{"compound": "In1 P1", "system": "phosphorus-site germanium, net spin 1 μB at charge 0 and 0 μB at charge -1", "method": "DFT-r2SCAN", "total mass-weighted distortion ΔQ (0/-1) [amu^½ Å]": 1.57, "peak atomic displacement for the 0/-1 charge-state pair [angstrom]": 0.06}
{"compound": "4H-SiC", "space_group": "P63mc, no. 186", "system": "complex formed by carbon-site phosphorus and silicon-site magnesium, on the quasi-cubic site of C and the quasi-cubic site of Si, net spin 1 μB at charge 0 and 0 μB at charge -1", "method": "DD-r2SCAN", "total mass-weighted distortion ΔQ (0/-1) [amu^½ Å]": 0.90, "peak atomic displacement for the 0/-1 charge-state pair [angstrom]": 0.07}
{"compound": "ferroelectric orthorhombic HfO2", "system": "hafnium-site silicon, net spin 1 μB at charge +1 and 0 μB at charge 0", "method": "DFT-HSE06", "total mass-weighted distortion ΔQ (+1/0) [amu^½ Å]": 4.30, "peak atomic displacement for the +1/0 charge-state pair [angstrom]": 0.32}
{"compound": "α-quartz SiO2", "space_group": "P3221, no. 154", "system": "complex formed by a copper interstitial defect and oxygen-site carbon, net spin 1 μB at charge -2 and 0 μB at charge -3, in a metastable form at charge -3", "method": "DD-r2SCAN", "remark": "one charge is never the lowest (negative U); an unsure charge correction", "total mass-weighted distortion ΔQ (-2/-3) [amu^½ Å]": 6.05, "peak atomic displacement for the -2/-3 charge-state pair [angstrom]": 0.54}
{"compound": "monoclinic Ga1 In1 O4 Zn1", "space_group": "P2/m, no. 10", "system": "complex formed by zinc-site lithium and zinc-site aluminum, with its cations ordered, net spin 1 μB at charge +1 and 0 μB at charge 0", "method": "DD-r2SCAN", "total mass-weighted distortion ΔQ (+1/0) [amu^½ Å]": 4.33, "peak atomic displacement for the +1/0 charge-state pair [angstrom]": 0.34}
{"compound": "alpha-Al2O3", "space_group": "R-3c, no. 167", "system": "aluminum-site rhenium, net spin 2 μB at charge +2 and 3 μB at charge +1", "method": "DD-r2SCAN", "total mass-weighted distortion ΔQ (+2/+1) [amu^½ Å]": 1.09, "peak atomic displacement for the +2/+1 charge-state pair [angstrom]": 0.12}
{"compound": "Se1 Zn1", "system": "zinc-site chromium, net spin 3 μB at charge +1 and 4 μB at charge 0", "method": "HISS", "total mass-weighted distortion ΔQ (+1/0) [amu^½ Å]": 3.27, "peak atomic displacement for the +1/0 charge-state pair [angstrom]": 0.18}
{"compound": "diamond cubic Si", "space_group": "Fd-3m", "system": "Bi on Si's site next to interstitial Si, net spin 0 μB at charge +3 and 1 μB at charge +2", "method": "DFT-r2SCAN", "remark": "one charge is never the lowest (negative U); the pair isn't bound at some charges", "total mass-weighted distortion ΔQ (+3/+2) [amu^½ Å]": 2.83, "peak atomic displacement for the +3/+2 charge-state pair [angstrom]": 0.46}
{"compound": "Ga1 N1", "system": "complex formed by nitrogen-site phosphorus and gallium-site aluminum, net spin 1 μB at charge +1 and 0 μB at charge 0", "method": "DFT-HSE06", "remark": "the pair isn't bound at some charges", "total mass-weighted distortion ΔQ (+1/0) [amu^½ Å]": 1.26, "peak atomic displacement for the +1/0 charge-state pair [angstrom]": 0.07}
{"compound": "wurtzite AlN", "space_group": "P63mc", "system": "As on Al's site, net spin 1 μB at charge -1 and 0 μB at charge -2", "method": "DFT-HSE06", "remark": "one charge is never the lowest (negative U)", "total mass-weighted distortion ΔQ (-1/-2) [amu^½ Å]": 1.84, "peak atomic displacement for the -1/-2 charge-state pair [angstrom]": 0.24}
{"compound": "HfZrO4", "space_group": "Pc", "system": "Ga on Hf's site next to a vacancy of O, on the O site with 2 Hf + 1 Zr neighbours at a mean 2.11 Å, net spin 1 μB at charge +2 and 0 μB at charge +1", "method": "DFT-r2SCAN", "remark": "one charge would lose its carrier to a band", "total mass-weighted distortion ΔQ (+2/+1) [amu^½ Å]": 2.90, "peak atomic displacement for the +2/+1 charge-state pair [angstrom]": 0.22}
{"compound": "beta-Ga2O3", "system": "complex formed by interstitial oxygen and a hydrogen interstitial defect, net spin 1 μB at charge +2 and 0 μB at charge +1", "method": "HISS", "remark": "the pair isn't bound at some charges", "total mass-weighted distortion ΔQ (+2/+1) [amu^½ Å]": 3.08, "peak atomic displacement for the +2/+1 charge-state pair [angstrom]": 0.28}
{"compound": "cubic diamond (C)", "system": "boron-vacancy complex, net spin 2 μB at charge -1 and 1 μB at charge -2", "method": "HISS", "remark": "the pair isn't bound at some charges", "total mass-weighted distortion ΔQ (-1/-2) [amu^½ Å]": 0.60, "peak atomic displacement for the -1/-2 charge-state pair [angstrom]": 0.11}
{"compound": "zinc blende SiGe", "space_group": "F-43m, no. 216", "system": "complex formed by an oxygen interstitial defect and a germanium vacancy defect, an ordered alloy, net spin 0 μB at charge 0 and 1 μB at charge -1, in a metastable form at charge -1", "method": "DD-r2SCAN", "total mass-weighted distortion ΔQ (0/-1) [amu^½ Å]": 2.71, "peak atomic displacement for the 0/-1 charge-state pair [angstrom]": 0.17}
{"compound": "β-Si3N4", "space_group": "P63/m, no. 176", "system": "complex formed by a nitrogen vacancy defect and silicon-site hafnium, on the N site with 3 Si neighbours at a mean 1.73 Å, net spin 1 μB at charge +2 and 0 μB at charge +1", "method": "HISS", "remark": "one charge is never the lowest (negative U)", "total mass-weighted distortion ΔQ (+2/+1) [amu^½ Å]": 4.61, "peak atomic displacement for the +2/+1 charge-state pair [angstrom]": 0.72}
{"compound": "bixbyite In2O3", "space_group": "Ia-3, no. 206", "system": "indium-site mercury, on the In site with 6 O neighbours at a mean 2.19 Å, net spin 0 μB at charge +1 and 1 μB at charge 0", "method": "DFT-r2SCAN", "total mass-weighted distortion ΔQ (+1/0) [amu^½ Å]": 1.86, "peak atomic displacement for the +1/0 charge-state pair [angstrom]": 0.16}
{"compound": "C_Hf near the a-HfO2/a-SiO2 interface", "system": "0.1 Å into the amorphous SiO2 from interface 2, at a site bonded to 7 O", "method": "DFT-HSE06", "remark": "one site in one model; includes a wider rearrangement of the stack; involves a charge at which the stack's own anions bond to each other; not converged with the cell's size; its depth differs with its charge; this method missed its lab check; includes rebonding", "mass-weighted distortion ΔQ (+2/0) [amu^½ Å]": 37.4}
{"compound": "cubic BN", "system": "boron-on-nitrogen antisite defect, net spin 2 μB at charge 0 and 1 μB at charge -1", "method": "DFT-r2SCAN", "remark": "the spin is unsure", "total mass-weighted distortion ΔQ (0/-1) [amu^½ Å]": 0.64, "peak atomic displacement for the 0/-1 charge-state pair [angstrom]": 0.10}
{"compound": "rhombohedral LaAlO3", "space_group": "R-3c", "system": "Co on Al's site, net spin 2 μB at charge 0 and 3 μB at charge -1, in a metastable form at charge 0", "method": "HISS", "remark": "a lower electronic state was found", "total mass-weighted distortion ΔQ (0/-1) [amu^½ Å]": 1.73, "peak atomic displacement for the 0/-1 charge-state pair [angstrom]": 0.14}
{"compound": "As1 Ga1", "system": "gallium-site palladium, net spin 2 μB at charge -1 and 1 μB at charge -2", "method": "HISS", "remark": "the spin is unsure", "total mass-weighted distortion ΔQ (-1/-2) [amu^½ Å]": 2.91, "peak atomic displacement for the -1/-2 charge-state pair [angstrom]": 0.11}
{"compound": "Mg1 O1", "system": "magnesium vacancy defect, net spin 3 μB at charge +1 and 2 μB at charge 0", "method": "DFT-HSE06", "total mass-weighted distortion ΔQ (+1/0) [amu^½ Å]": 1.32, "peak atomic displacement for the +1/0 charge-state pair [angstrom]": 0.12}
{"compound": "Ga1 P1", "system": "gallium-site niobium, net spin 1 μB at charge +1 and 2 μB at charge 0", "method": "DFT-r2SCAN", "total mass-weighted distortion ΔQ (+1/0) [amu^½ Å]": 1.07, "peak atomic displacement for the +1/0 charge-state pair [angstrom]": 0.04}